Calculated properties

[optB86b-vdW on r2SCAN geometries] hexagonal dipalladium silicide (#189), Cd interstitial migration (remark: not checked against measurements; the whole cell distorts, so it may depend on the cell's size; a lower path may be missing): migration energy in the (001) plane = 3.81 eV, Em (3D), upper bound = 3.98 eV, dissolution energy of Cd at the rate-limiting saddle point (reference: bulk cadmium) = 4.58 eV
[PBEsol on r2SCAN geometries] NiSi (Pnma), Pt migration by the vacancy mechanism, starting from Pt on Si's site and a vacancy of Si, whose lowest pair has Pt moved to Ni's site, axes b < a < c (remark: not checked against measurements; activation energies built on it missed their lab check): Em along [010] = 1.62 eV, Em (3D), upper bound = 2.05 eV, maximum saddle-point energy of the dopant-moving jumps, with the lowest dopant–vacancy pair as zero = 1.62 eV
[PBEsol on r2SCAN geometries] cubic zirconium(III) nitride (#225), Re interstitial migration (remark: not checked against measurements): activation energy for migration in three dimensions = 1.35 eV, dissolution energy of Re at the rate-limiting saddle point (reference: bulk rhenium) = 11.57 eV
[DFT-PBEsol] diffusion of the pair of substitutional Cu and a vacancy on Al sites along the Σ3 (112)[1-10] symmetric tilt grain boundary in L12 Al3Sc (remark: not checked against measurements): Em along [1-10] = 0.83 eV, Em along [11-1] = 1.17 eV, migration barrier along the easiest direction, referenced to bulk = -0.33 eV, migration barrier in the easiest direction minus the bulk's, plus the segregation energy = -0.59 eV
[PBEsol on r2SCAN geometries] cubic zirconium(IV) carbide (#225), Pt diffusing by the vacancy mechanism, occupying the C lattice site, associated with a missing C atom (remark: not checked against measurements; activation energies built on it missed their lab check): activation energy for migration in three dimensions = 3.33 eV, maximum saddle-point energy of the dopant-moving jumps, with the lowest dopant–vacancy pair as zero = 1.82 eV
[PBEsol on r2SCAN geometries] trigonal tungsten hemicarbide (#162), Cd diffusing by the vacancy mechanism, occupying the W lattice site, associated with a missing W atom (remark: not checked against measurements; activation energies built on it missed their lab check): migration energy in the (001) plane = 3.52 eV, Em (3D), upper bound = 3.66 eV, maximum saddle-point energy of the dopant-moving jumps, with the lowest dopant–vacancy pair as zero = 3.52 eV
[PBEsol on r2SCAN geometries] Ru2Al3 (I4/mmm), Sb migration by the vacancy mechanism, starting from Sb on Ru's site and a vacancy of Ru, whose lowest pair has Sb moved to Al's site (remark: not checked against measurements; an upper bound; activation energies built on it missed their lab check): migration energy in the (001) plane = 3.85 eV, maximum saddle-point energy of the dopant-moving jumps, with the lowest dopant–vacancy pair as zero = 2.77 eV
[DFT-PBEsol] diffusion of the interstitial N in bulk fluorite NiSi2 (remark: not checked against measurements): migration energy barrier = 0.35 eV
[PBEsol on r2SCAN geometries] cubic nickel monoaluminide (#221), vanadium diffusing by the vacancy mechanism, occupying the Ni lattice site, associated with a missing Ni atom (remark: not checked against measurements; an upper bound; activation energies built on it missed their lab check): activation energy for migration in three dimensions = 2.74 eV, maximum saddle-point energy of the dopant-moving jumps, with the lowest dopant–vacancy pair as zero = 2.28 eV
[RPBE on r2SCAN geometries] VN (P-6m2), Na migration by the vacancy mechanism, on V's site, paired with a vacancy of V (remark: not checked against measurements; a structure wasn't relaxed in its final electronic state; activation energies built on it missed their lab check): migration energy in the (001) plane = 2.48 eV, Em (3D), upper bound = 2.82 eV, maximum saddle-point energy of the dopant-moving jumps, with the lowest dopant–vacancy pair as zero = 0.50 eV
[DFT-r2SCAN] cubic trimolybdenum silicide (#223), Au interstitial migration (remark: not checked against measurements): activation energy for migration in three dimensions = 1.41 eV, dissolution energy of Au at the rate-limiting saddle point (reference: bulk gold) = 8.90 eV
[DFT-r2SCAN] cubic cobalt disilicide (#225), Sb interstitial migration (remark: not checked against measurements; a lower, disordered structure isn't counted): activation energy for migration in three dimensions = 2.38 eV, dissolution energy of Sb at the rate-limiting saddle point (reference: bulk antimony) = 6.19 eV